| Crystal | Symmetry | Case | Method | Vacuum work function [eV] |
|---|---|---|---|---|
| Ta3Ge | I-4 | (101) surface, ending in Ta over Ta and Ta | DFT-r2SCAN | 3.78 |